DFT results

Within MACE-MPA-0 (machine-learned potential), Sc3Ge4 (Cmcm, orthorhombic) is found to have a volume of 19 Å3/atom. PrAgAl3 (I4mm, tetragonal) was studied in PET-OMat-S (machine-learned potential), where its volume equals 21 Å3/atom. NiVSb2 (P63/mmc, hexagonal) was studied in DFT (r2SCAN), where its incompressibility equals 120 GPa. AgSbS2 (Pma2, orthorhombic) was studied in TM (remark: doubtful: it includes the strain energy of another functional's geometry), where its E_form equals -0.2 eV atom⁻¹. In experiments on AgSbS2 (phase not stated), the formation enthalpy is -103 kJ/mol (298 K, EMF).